Compound  Symmetry  System  Method  Remark  Result
C  Fd-3m  Ir on C's site, net spin 1 μB at charge 0 and 0 μB at charge -1  HISS  such values missed their lab check  vertical emission energy for radiative capture of an electron by the defect in charge state 0 1.00 eV; vertical defect-to-conduction-band transition energy, initial charge -1 1.52 eV; E<sub>em</sub>^vert (h⁺ capture, initial q = -1) 4.50 eV; vertical optical transition energy for hole ionization at q = 0 5.02 eV
β-Si3N4  P63/m  interstitial Ta, net spin 3 μB at charge +2 and 2 μB at charge +1  DD-r2SCAN  such values missed their lab check  vertical emission energy for radiative capture of an electron by the defect in charge state +2 2.53 eV; vertical defect-to-conduction-band transition energy, initial charge +1 3.84 eV; E<sub>em</sub>^vert (h⁺ capture, initial q = +1) 3.11 eV; vertical optical transition energy for hole ionization at q = +2 4.42 eV
4H-SiC  -  Fe<sub>Si</sub> defect, at the h site of Si, total magnetic moment 5 μ_B for q = -1 and 4 μ_B for q = -2  HISS  such values missed their lab check  vertical emission energy for radiative capture of an electron by the defect in charge state -1 0.42 eV; vertical defect-to-conduction-band transition energy, initial charge -2 1.04 eV; E<sub>em</sub>^vert (h⁺ capture, initial q = -2) 2.64 eV; vertical optical transition energy for hole ionization at q = -1 3.26 eV
antiferrodistortive SrTiO<sub>3</sub>  -  v<sub>Ti</sub> defect, μ<sub>tot</sub>(q = -1) = 1 μB, μ<sub>tot</sub>(q = -2) = 0 μB, q = -1 in a metastable atomic configuration  DD-r2SCAN  one charge is never the lowest (negative U); depends on the cell's size; may include a distortion of the host itself; such values missed their lab check  vertical emission energy for radiative capture of an electron by the defect in charge state -1 1.30 eV; vertical optical transition energy for hole ionization at q = -1 2.45 eV
HfZrO4  Pc  F on O's site, on the O site with 1 Hf + 2 Zr neighbours at a mean 2.11 Å, net spin 0 μB at charge +1 and 1 μB at charge 0, in a metastable form at charge +1  HSE06  the host also self-traps holes; such energies were too low in their lab check  E<sub>em</sub>^vert (h⁺ capture, initial q = 0) 4.23 eV
monoclinic HfO<sub>2</sub>  P2<sub>1</sub>/c  Al<sub>Hf</sub>-v<sub>O</sub> pair, 3-fold Hf-coordinated O site, mean distance 2.08 Å, total magnetic moment 1 μB for q = +2 and 0 μB for q = +1, metastable configuration for q = +1  HSE06  such energies were too low in their lab check  vertical emission energy for radiative capture of an electron by the defect in charge state +2 3.48 eV
hexagonal La<sub>2</sub>O<sub>3</sub>  P-3m1  Ni<sub>La</sub> defect, μ<sub>tot</sub>(q = -1) = 2 μB, μ<sub>tot</sub>(q = -2) = 1 μB, q = -2 in a metastable atomic configuration  HSE06  it has rearranged away from the named sites; the host also self-traps holes; such energies were too low in their lab check  E<sub>em</sub>^vert (h⁺ capture, initial q = -2) 2.17 eV; vertical optical transition energy for hole ionization at q = -1 5.18 eV
alpha-quartz SiO<sub>2</sub>  -  v<sub>O</sub>-v<sub>O</sub> pair, μ<sub>tot</sub>(q = +1) = 1 μB, μ<sub>tot</sub>(q = 0) = 0 μB, q = +1 in a metastable atomic configuration  r²SCAN  one charge is never the lowest (negative U); such energies were too low in their lab check  vertical emission energy for radiative capture of an electron by the defect in charge state +1 3.60 eV; vertical optical transition energy for hole ionization at q = +1 3.01 eV
wurtzite AlN  P6<sub>3</sub>mc  W<sub>Al</sub> defect, N↑ − N↓ equivalent to 1 μB at q = +2 and 2 μB at q = +1  HSE06  such energies were too low in their lab check  vertical emission energy for radiative capture of an electron by the defect in charge state +2 2.53 eV; vertical defect-to-conduction-band transition energy, initial charge +1 4.12 eV; E<sub>em</sub>^vert (h⁺ capture, initial q = +1) 1.47 eV; vertical optical transition energy for hole ionization at q = +2 3.06 eV
wurtzite GaN  P63mc  P on N's site next to interstitial Ga, net spin 1 μB at charge +2 and 0 μB at charge +1  r²SCAN  one charge is never the lowest (negative U); such energies were too low in their lab check  vertical emission energy for radiative capture of an electron by the defect in charge state +2 0.25 eV; vertical defect-to-conduction-band transition energy, initial charge +1 1.82 eV; E<sub>em</sub>^vert (h⁺ capture, initial q = +1) 0.54 eV; vertical optical transition energy for hole ionization at q = +2 2.11 eV
rutile TiO<sub>2</sub>  -  Au<sub>Ti</sub> defect, μ<sub>tot</sub>(q = -2) = 1 μB, μ<sub>tot</sub>(q = -3) = 0 μB, q = -2 in a metastable atomic configuration  HISS  depends on the cell's size; the host also self-traps holes; a lower state was found; such values missed their lab check  E<sub>em</sub>^vert (h⁺ capture, initial q = -3) 2.41 eV; vertical optical transition energy for hole ionization at q = -2 4.07 eV
alpha-Al<sub>2</sub>O<sub>3</sub>  -  Mg<sub>Al</sub> defect, N↑ − N↓ equivalent to 1 μB at q = 0 and 0 μB at q = -1  HISS  such values missed their lab check  vertical emission energy for radiative capture of an electron by the defect in charge state 0 6.53 eV; vertical optical transition energy for hole ionization at q = 0 2.92 eV
monoclinic ZrO2  P21/c  interstitial C, net spin 1 μB at charge -3 and 0 μB at charge -4, in a metastable form at charge -3  DD-r2SCAN  one charge is never the lowest (negative U); the same atoms are lower as another defect; the host also self-traps holes; such values missed their lab check  E<sub>em</sub>^vert (h⁺ capture, initial q = -4) 2.60 eV; vertical optical transition energy for hole ionization at q = -3 5.27 eV
bixbyite In<sub>2</sub>O<sub>3</sub>  -  N<sub>O</sub>-v<sub>O</sub> pair, μ<sub>tot</sub>(q = +2) = 1 μB, μ<sub>tot</sub>(q = +1) = 0 μB, q = +2 in a metastable atomic configuration  DD-r2SCAN  one charge is never the lowest (negative U); the host also self-traps holes; such values missed their lab check  E<sub>em</sub>^vert (h⁺ capture, initial q = +1) 0.49 eV; vertical optical transition energy for hole ionization at q = +2 2.69 eV
rutile GeO2  P42/mnm  Tc on Ge's site, net spin 2 μB at charge +1 and 3 μB at charge 0  r²SCAN  such energies were too low in their lab check  vertical emission energy for radiative capture of an electron by the defect in charge state +1 0.99 eV; vertical defect-to-conduction-band transition energy, initial charge 0 2.50 eV; vertical optical transition energy for hole ionization at q = +1 1.51 eV
Si-I  -  Pt<sub>Si</sub>-S<sub>Si</sub> pair, N↑ − N↓ equivalent to 0 μB at q = +2 and 1 μB at q = +1  DD-r2SCAN  such values missed their lab check  vertical emission energy for radiative capture of an electron by the defect in charge state +2 0.77 eV; vertical defect-to-conduction-band transition energy, initial charge +1 1.00 eV; E<sub>em</sub>^vert (h⁺ capture, initial q = +1) 0.14 eV; vertical optical transition energy for hole ionization at q = +2 0.38 eV